Simulation summary

r2SCAN predicts that trigonal La2Ni4GaSi (P-3m1, #164) has a number of 4s electrons per gallium atom in filled states of 1.2, a Ga 4s-band center vs. E_F (occupied states) of -7.25 eV, a number of 4p electrons per gallium atom in filled states of 2.5, a Ga 4p-band center vs. E_F (occupied states) of -2.91 eV, a number of 3p electrons per silicon atom in filled states of 3.1 and a Si 3p-band center vs. E_F (occupied states) of -3.42 eV.
r2SCAN predicts that orthorhombic Li5Pd6Sn (Cmmm, #65) has a number of 4d electrons per palladium atom in filled states of 9.5, a Pd 4d-band center vs. E_F (occupied states) of -2.74 eV, a number of 5s electrons per tin atom in filled states of 1.4, a Sn 5s-band center vs. E_F (occupied states) of -8.13 eV, a number of 5p electrons per tin atom in filled states of 2.7 and a Sn 5p-band center vs. E_F (occupied states) of -3.84 eV.
r2SCAN predicts that monoclinic Lu2ZnO4 (C2/m, #12) has a number of 5d electrons per lutetium atom in filled states of 1.2, a barycentre of the filled part of the Lu 5d band referenced to the valence band edge E_v of -2.85 eV, a number of 4f electrons per lutetium atom in filled states of 14, a barycentre of the filled part of the Lu 4f band referenced to the valence band edge E_v of -1.74 eV, a number of 3d electrons per zinc atom in filled states of 9.9 and a barycentre of the filled part of the Zn 3d band referenced to the valence band edge E_v of -5.19 eV.
r2SCAN predicts that monoclinic Ti4Nb2Bi (C2, #5) has a number of 6p electrons per bismuth atom in filled states of 3.7 and a Bi 6p-band center vs. E_F (occupied states) of -3.88 eV.
r2SCAN gives orthorhombic FeZn5 (Cmmm, #65) a number of 3d electrons per iron atom in filled states of 7.0, a Fe 3d-band center vs. E_F (occupied states) of -2.51 eV, a number of 3d electrons per zinc atom in filled states of 10 and a Zn 3d-band center vs. E_F (occupied states) of -7.90 eV.
r2SCAN predicts that hexagonal Ti2Fe3Si (P63/mmc, #194) has a number of 3d electrons per titanium atom in filled states of 2.9, a Ti 3d-band center vs. E_F (occupied states) of -2.01 eV, a number of 3d electrons per iron atom in filled states of 6.8, a Fe 3d-band center vs. E_F (occupied states) of -2.63 eV, a number of 3p electrons per silicon atom in filled states of 3.3 and a Si 3p-band center vs. E_F (occupied states) of -4.08 eV.
r2SCAN predicts that orthorhombic BaAgGa2Sn (Imm2, #44) has a number of 4p electrons per gallium atom in filled states of 2.3, a Ga 4p-band center vs. E_F (occupied states) of -2.76 eV, a number of 5s electrons per tin atom in filled states of 1.5, a Sn 5s-band center vs. E_F (occupied states) of -7.17 eV, a number of 5p electrons per tin atom in filled states of 2.9 and a Sn 5p-band center vs. E_F (occupied states) of -2.77 eV.
r2SCAN gives orthorhombic Pt3In2As (Cmcm, #63) a number of 5d electrons per platinum atom in filled states of 8.9, a Pt 5d-band center vs. E_F (occupied states) of -3.66 eV, a number of 5s electrons per indium atom in filled states of 1.2, an In 5s-band center vs. E_F (occupied states) of -6.01 eV, a number of 5p electrons per indium atom in filled states of 1.9 and an In 5p-band center vs. E_F (occupied states) of -3.97 eV.
r2SCAN gives Sr2PtCu3Sn4 (P-4m2) a number of 5d electrons per platinum atom in filled states of 9.2, a Pt 5d-band center vs. E_F (occupied states) of -3.36 eV, a number of 3d electrons per copper atom in filled states of 9.8, a Cu 3d-band center vs. E_F (occupied states) of -3.21 eV, a number of 5s electrons per tin atom in filled states of 1.6 and a Sn 5s-band center vs. E_F (occupied states) of -7.49 eV.
r2SCAN gives tetragonal Ni3P (I-4, #82) a number of 3d electrons per nickel atom in filled states of 8.9, a Ni 3d-band center vs. E_F (occupied states) of -2.20 eV, a number of 3p electrons per phosphorus atom in filled states of 3.8 and a P 3p-band center vs. E_F (occupied states) of -6.14 eV.
r2SCAN predicts that orthorhombic LuVO4 (Cmcm, #63) has a number of 5d electrons per lutetium atom in filled states of 1.1, a barycentre of the filled part of the Lu 5d band referenced to the valence band edge E_v of -2.69 eV, a number of 4f electrons per lutetium atom in filled states of 14, a barycentre of the filled part of the Lu 4f band referenced to the valence band edge E_v of -1.59 eV, a number of 3d electrons per vanadium atom in filled states of 2.9 and a barycentre of the filled part of the V 3d band referenced to the valence band edge E_v of -3.00 eV.
r2SCAN gives orthorhombic La2CuSi3 (Imm2, #44) a number of 3p electrons per silicon atom in filled states of 2.9 and a Si 3p-band center vs. E_F (occupied states) of -3.03 eV.
r2SCAN gives AgGa9Al2 (C2/m) a number of 3p electrons per aluminum atom in filled states of 1.9 and an Al 3p-band center vs. E_F (occupied states) of -4.14 eV.
r²SCAN+rVV10 predicts that monoclinic La6As5F (C2/m, #12) has a number of 4p electrons per arsenic atom in filled states of 3.7, an As 4p-band center vs. E_F (occupied states) of -2.53 eV, a number of 2p electrons per fluorine atom in filled states of 5.6 and a F 2p-band center vs. E_F (occupied states) of -6.78 eV.
r2SCAN predicts that tetragonal LaZn2Ge2 (I4/mmm, #139) has a number of 4s electrons per germanium atom in filled states of 1.5, a Ge 4s-band center vs. E_F (occupied states) of -8.89 eV, a number of 4p electrons per germanium atom in filled states of 3.4 and a Ge 4p-band center vs. E_F (occupied states) of -3.24 eV.
r2SCAN predicts that cubic SrMgNi4 (F-43m, #216) has a number of 3d electrons per nickel atom in filled states of 9.0 and a Ni 3d-band center vs. E_F (occupied states) of -1.65 eV.